{"compound": "hydroxylated wurtzite ZnO(0001) with 5.6 bridging OH/nm²", "system": "reaction O-H* + SiH3(NiPr2) → O-SiH3* + HNiPr2 (first ligand exchange), periodic surface cell, 1.08 nm²", "method": "HSE06-D3(BJ)//r2SCAN+rVV10", "remark": "r2SCAN+rVV10 missed its lab check on barriers; a barrierless path may exist; other bonds change too; the polar slab has an unscreened field", "surface reaction barrier from the adsorbed reactant, E_act [eV]": 0.32, "energetic span of the reaction path, desorption included (largest rise from any state to a later one) [eV]": 1.44}
{"compound": "amorphous InGaZnO₄ quenched at 3 K/ps", "system": "O atom (bonded to 1 Ga and 3 Zn; 3.07 Å from the defect) at interstitial H (charge -1; as a hydroxyl; nearest metals Ga at 2.6 Å, Ga at 2.6 Å, Zn at 3.1 Å, Zn at 3.1 Å and Zn at 3.2 Å)", "method": "HSE06 on r2SCAN geometries", "remark": "such values missed their lab check; a learned potential made the glass; metals trap two of the electrons, and in HSE06 such forms are almost never as stable as charge +1; includes a lasting rearrangement of the glass", "C_Q(¹⁷O) [MHz]": -2.31}
{"compound": "amorphous Ga-Zn oxide (Ga:Zn = 5:1)", "system": "Zn atom (bonded to 4 O at 1.88 to 2.11 Å), defect-free, quenched sample 2", "method": "HSE06 on r2SCAN geometries", "remark": "such values missed their lab check; a learned potential made the glass", "⁶⁷Zn quadrupole coupling C_Q (eQV_zz/h) [MHz]": 40.6}
{"compound": "clean C54-TiSi₂(001) surface", "system": "HfCl4 adsorbed on a full inhibitor layer of aniline (bound by aniline → C6H6N* + H*; 4.5 per nm²), less one molecule per cell,, simulation cell cross-section 1.57 nm²", "method": "r2SCAN+rVV10", "remark": "not checked against measurements; the slab has a lower form", "molecular E_ads, negative for exothermic adsorption [eV]": -0.85}
{"compound": "extra Ga atom in FSG dielectric (SiOF) (7% F)", "system": "total charge +3, EF halfway between the band edges, sample mean over cells with the metal at each cell's lowest-energy site", "method": "r2SCAN+rVV10 on r2SCAN geometries", "remark": "not checked against measurements; the glass is a bond-switching model", "formation energy in the Ga-rich limit (bulk Ga reference) [eV]": 7.36, "solution energy relative to an isolated Ga atom [eV]": 4.33}
{"compound": "Σ53 (950)[001] symmetric tilt grain boundary in bcc Mo", "method": "r2SCAN meta-GGA", "remark": "this method missed its lab check", "grain boundary energy per unit area [J/m^2]": 2.230, "grain boundary expansion (excess volume per unit area) [Å]": 0.25}
{"compound": "Cu", "space_group": "Fm3̄m, #225", "system": "substitutional In on the Cu site at the 1/2⟨110⟩ edge dislocation, Burgers vector b = 1/2⟨110⟩, ξ = ⟨112⟩, glide on (111), linear defect density of 1 per 8.7 Å", "method": "RPBE on PBEsol geometries", "remark": "the same calculation in r2SCAN missed its lab check", "defect–dislocation binding energy, positive for attraction [eV]": 0.38}
{"compound": "non-crystalline In₂O₃", "system": "O atom (bonded to 3 In; 3.64 Å from the defect) at an O vacancy holding two H (charge 0; as two H on metals; the missing O was bonded to 4 In; nearest metals In at 2.0 Å, In at 2.1 Å, In at 2.9 Å, In at 3.2 Å and In at 3.6 Å)", "method": "HSE06 on r2SCAN geometries", "remark": "such values missed their lab check; a learned potential made the glass; the structure isn't a minimum in HSE06", "C_Q(¹⁷O) [MHz]": 5.48}
{"compound": "surface decomposition of AlBrCl₂* to AlCl₂* + Br* on the Al termination of Al₃Ta(110)", "method": "r2SCAN+rVV10//rev-vdW-DF2", "remark": "this method puts whole depositions too far uphill", "energy of reaction with all species adsorbed separately [eV]": 0.48}
{"compound": "beta-Ga₂O₃", "system": "oxygen-oxygen pair (Oᵢ–Oᵢ), charge -2, atom: Ga with 5 O at 1.86 to 1.97 Å, 1.9 Å from the defect", "method": "HSE06 ΔSCF on r2SCAN geometries", "remark": "such values missed their lab check, which had only other elements", "gallium 2p core-electron binding energy minus its value at the same site in the defect-free lattice [eV]": -0.98, "Ga 2p binding energy minus its site-averaged value in the defect-free lattice [eV]": -0.93}
{"compound": "P21/c HfO₂ with 12.5% of the cations replaced by La and 12.5% by Nb", "system": "stress-free, Hf₂₄La₄Nb₄O₆₄ SQS supercell, one configuration", "method": "DFT-LDA", "remark": "not checked against measurements", "relative energy (polar Pca2_1 phase = 0) [meV per formula unit]": -0.2}
{"compound": "entrance-channel complex of the gas-phase WCl₅ + Si(OH)(CH₃)(OSiH₃)₂ → W(OSi(CH₃)(OSiH₃)₂)Cl₄ + HCl reaction", "system": "doublet; second reactant: a molecular model of a silanol beside a methyl; surface modeled: a low-k organosilicate", "method": "ωB97X-D3(BJ)", "molar entropy at 298 K and 1 bar referenced to the isolated reactants [J/(mol K)]": -193.7, "sum of Hirshfeld charges on the atoms of the first reactant [e]": -0.15, "spin density summed over the first reactant's atoms": 0.98}